According to PBE, WNiSi₄ in C2/m, no. 12 has a mean distance from the W site to its 8 nearest neighbours of 2.580 Å.